clean TiN (100) facet, reaction [C4H10O3P]* + Ru(chd)(CO)3 → [C4H10O3P]Ru(chd)(CO)2* + CO (Ru(chd)(CO)3 = tricarbonyl(1,3-cyclohexadiene)ruthenium) at a full inhibitor layer of butylphosphonic acid (bound by BuPO3H2 → PC4H10O3* + ½ H2; 5.6 per nm²), less one molecule per cell,, 1.78 nm² cell, gas at 10 Pa by transition-state theory on optB88-vdW//r2SCAN+rVV10 (remark: not checked against measurements; from a constrained structure, not a true saddle; with estimated vibrations) => log10 of the forward rate constant from the adsorbed state (s⁻¹) at 250 °C -30.8
SiOCH model surface of methylated a-SiO₂ (2.8 Si-CH₃/nm², 1.4 OH/nm²), reaction [C2H3O2]* + Ru(EtCp)(dmpd) → dmpd* + [C2H3O2]Ru(EtCp) (Ru(EtCp)(dmpd) = (2,4-dimethylpentadienyl)(ethylcyclopentadienyl)ruthenium) at a full inhibitor layer of acetic acid (bound by AcOH + OH* → C2H3O2* + H2O; 0.7 per nm²), 1.45 nm² cell, gas at 10 Pa by transition-state theory on optB88-vdW//r2SCAN+rVV10 (remark: not checked against measurements; a higher saddle may lie on the way; from a constrained structure, not a true saddle; one patch of a glass that a learned potential made; the slab may have a lower form; with estimated vibrations) => log10 of the forward rate constant from the adsorbed state (s⁻¹) at 250 °C -24.2
non-crystalline Al₂O₃ with 7.2 surface OH groups per square nanometer, reaction MoCl5 → MoCl4* + Cl* at a full inhibitor layer of methanethiol (bound by MeSH + OH* → CH3S* + H2O; 4.5 per nm²), 1.11 nm² cell, gas at 10 Pa by transition-state theory on rev-vdW-DF2//r2SCAN+rVV10 (remark: not checked against measurements; from a constrained structure, not a true saddle; one patch of a glass that a learned potential made; the slab has a lower form; with estimated vibrations) => log10 of the forward rate constant from the adsorbed state (s⁻¹) at 400 °C -2.9
β-Si₃N₄(0001) surface terminated with 6.0 OH nm⁻² and 6.0 NH nm⁻², reaction N-H* + Hf(NMe2)4 → N-Hf(NMe2)3* + HNMe2 (Hf(NMe2)4 = tetrakis(dimethylamido)hafnium) at a full inhibitor layer of (dimethylamino)trimethylsilane (bound by SiMe3(NMe2) + H* → SiC3H9* + C2H7N; 2.0 per nm²), less one molecule per cell,, 1.50 nm² cell, gas at 10 Pa by transition-state theory on optB88-vdW//r2SCAN+rVV10 (remark: not checked against measurements; an unconfirmed saddle; other bonds change too; the slab has a lower form; with estimated vibrations) => log10 of the forward rate constant from the adsorbed state (s⁻¹) at 250 °C -0.4
bare Ru(0001) slab, reaction [C5H5N]* + Ru(PhEt)(Et-chd) → [C5H5N]Ru(PhEt)* + Et-chd (Ru(PhEt)(Et-chd) = (1-ethyl-1,4-cyclohexadiene)(ethylbenzene)ruthenium) at a full inhibitor layer of pyridine (bound by pyridine → pyridine*; 2.5 per nm²), less one molecule per cell,, 1.57 nm² cell, gas at 10 Pa by transition-state theory on optB88-vdW//r2SCAN+rVV10 (remark: not checked against measurements; from a constrained structure, not a true saddle; its electronic state is in doubt; with estimated vibrations) => log10 of the forward rate constant from the adsorbed state (s⁻¹) at 250 °C -4.8
bare W(110), reaction [C3H7O]* + Mo(CO)6 → [C3H7O]Mo(CO)5* + CO at a full inhibitor layer of isopropanol (bound by iPrOH → C3H7O* + ½ H2; 4.0 per nm²), 1.48 nm² cell, gas at 10 Pa by transition-state theory on optB88-vdW//r2SCAN+rVV10 (remark: not checked against measurements; from a constrained structure, not a true saddle; the top may be a constrained point on the way into the layer; with estimated vibrations) => log10 of the forward rate constant from the adsorbed state (s⁻¹) at 250 °C -9.4
bare Mo(110) slab, reaction Mo(PhEt)2 → Mo(PhEt)* + PhEt* (Mo(PhEt)2 = bis(ethylbenzene)molybdenum) at a full inhibitor layer of butanethiol (bound by BuSH → C4H9S* + ½ H2; 5.9 per nm²), less one molecule per cell,, 1.54 nm² cell, gas at 10 Pa by transition-state theory on optB88-vdW//r2SCAN+rVV10 (remark: not checked against measurements; from a constrained structure, not a true saddle; the inhibitors move aside, over an unknown barrier; with estimated vibrations) => log10 of the forward rate constant from the adsorbed state (s⁻¹) at 250 °C -70.0
bare Cu(111) slab, reaction EtOH → C2H5O* + H* (by C-H scission; EtOH = ethanol), 0.88 nm² cell, gas at 10 Pa by transition-state theory on rev-vdW-DF2//r2SCAN+rVV10 (remark: this method missed its lab check on sticking probabilities; with estimated vibrations) => log10 of the forward rate constant from the adsorbed state (s⁻¹) at 250 °C 1.6
non-crystalline HfO₂ with 6.7 surface OH groups per square nanometer, reaction O-H* + Hf(MeCp)2Me2 → O-Hf(MeCp)Me2* + MeCpH (Hf(MeCp)2Me2 = dimethylbis(methylcyclopentadienyl)hafnium) at a full inhibitor layer of aniline (bound by aniline + OH* → C6H6N* + H2O; 4.2 per nm²), 1.19 nm² cell, gas at 10 Pa by transition-state theory on HSE06-D3(BJ)//r2SCAN+rVV10 (remark: not checked against measurements; crowded by its periodic images; from a constrained structure, not a true saddle; one patch of a glass that a learned potential made; with estimated vibrations) => log10 of the forward rate constant from the adsorbed state (s⁻¹) at 250 °C -52.7
hydroxylated monoclinic ZrO₂ (1̄11) surface with a bridging OH density of 4.5 nm⁻², reaction Ru(tmm)(CO)3 → Ru(tmm)(CO)2* + CO (Ru(tmm)(CO)3 = tricarbonyl(trimethylenemethane)ruthenium) at a full inhibitor layer of bis(dimethylamino)dimethylsilane (bound by SiMe2(NMe2)2 + H* → SiC4H12N* + C2H7N; 2.3 per nm²), 1.33 nm² cell, gas at 10 Pa by transition-state theory on HSE06-D3(BJ)//r2SCAN+rVV10 (remark: not checked against measurements; from a constrained structure, not a true saddle; the reference layer relaxed to a lower form; with estimated vibrations) => log10 of the forward rate constant from the adsorbed state (s⁻¹) at 250 °C -45.4